DFT results

compound & symmetry & case & method & volume [A^3/atom] \\
\hline
NbW2MoSe8 & Pmm2 & +1.5% biaxial strain in the (010) plane & GFN1-xTB (tight binding) & 19.2 \\
InN3ScY & I4mm & - & r2SCAN+rVV10 & 12.9 \\
CoNiSi4 & R-3m & - & GFN1-xTB (tight binding) & 14.2 \\
Al2As2GaP & P3m1 & uniaxially strained by +0.75% along [0001] & PBE & 22.8 \\
O6Pb2SnTi & I4mm & - & SevenNet-l3i5 (machine-learned potential) & 13.5 \\
AuPt & R-3m & - & r2SCAN & 16.3 \\
AgF4Sc & P4/mmm & pressure: 16 GPa & LDA & 13.6 \\
AlCuNi3 & P213 & - & PBE & 11.6 \\